Calculated properties

Se-doped MoSi₂(110)/Si(001) interface (Se on Si site), 1.12×10¹⁴ per cm²; DFT-r2SCAN (remark: an idealized interface; this method failed its lab check); n-SBH shift relative to the undoped interface: -0.35 eV
AuIn₂(111) contact to single-layer SnO; r2SCAN+rVV10 with HSE06 band edges (remark: this method failed a lab check: a barrier's change between two contacts, against spectra); Schottky barrier to the conduction band: 1.666 eV; Schottky barrier to the valence band: 2.323 eV